Computed values

A (11-20) slab of trigonal InZnVF6 (P312) (8.0 Å film) was studied in r²SCAN, where its electron affinity equals 4.44 eV.
Within GFN1-xTB (tight binding), a Vac_C× center in orthorhombic GeSi6C (Pmm2) (32-atom cell) is found to have a density of states within about 0.4 eV of the Fermi level of 0.232 states/eV per atom.
orthorhombic NbMoSi (Pnma) was studied in r²SCAN, where its volume equals 15.5 Å³ per atom.
Within PET-MAD-S 1.6 (machine-learned potential), a Vac_Ge× center (site 3 of 3) in monoclinic Sn2Ge3 (C2/m) (30-atom cell, Ge-rich) is found to have a formation energy of 1.79 eV.
cubic MnFeAs (F-43m) was studied in r²SCAN (remark: doubtful), where its lattice constant a equals 5.587 Å.
Within PBE0, a Se_Te center (site 1 of 4) in monoclinic CuGa5Te8 (C2) (1 in 24) is found to have a computed widest gap near the Fermi level of 1.429 eV and a computed gap between filled and empty levels of 1.429 eV.
A Vac_Ba× center in orthorhombic BaYAgS2Se (Cmcm) (36-atom cell, from the pure elements) was studied in MACE-MPA-0+D3(BJ) (machine-learned potential), where its formation energy equals 5.17 eV.
A two-dimensional (2D) nanosheet of monoclinic VSnSe4 (C2/m) (2 layers) was studied in HSE06+D3(BJ), where its largest spin moment on one atom equals 1.591 μB.
Within r²SCAN, a P_Se center (site 2 of 2) in orthorhombic Hg4SSe3 (Pmn21) (1 in 12) is found to have a substitution energy of 1.40 eV.
A Ga_B center in cubic BAs (F-43m) (1 in 16) was studied in TM, where its computed widest gap near the Fermi level equals 1.053 eV and its computed gap between filled and empty levels equals 1.053 eV. In the lab, undoped BAs (zincblende, F-43m) shows a band gap of 1.82 eV.
A Cr_Sn center in L12 Ni3Sn (1 in 8) was studied in HISS (remark: doubtful), where its spin polarisation near the Fermi level equals 14.68 % and its net spin moment of the cell equals 3.091 μB.
tetragonal Ti3Fe4Ga (P4/mmm) was studied in MACE-MPA-0 (machine-learned potential) (remark: without LO-TO splitting), where its highest zone-center phonon equals 327 cm⁻¹.
rhombohedral Mn4CoTe6 (R-3) was studied in GGA-PBEsol, where its bulk modulus equals 52 GPa.
A Sb_Hg center (site 2 of 4) in monoclinic Cd3Hg4Te7 (Cm) (1 in 8) was studied in HSE, where its computed widest gap near the Fermi level equals 0.672 eV and its computed gap between filled and empty levels equals 0.000 eV.
Within HISS, monoclinic Ti2V3C4 (C2/m) is found to have a density of states within about 0.4 eV of the Fermi level of 0.290 states/eV per atom.
CdI2-type CaI2 (P-3m1) was studied in rVV10, where its computed smallest direct gap equals 3.812 eV.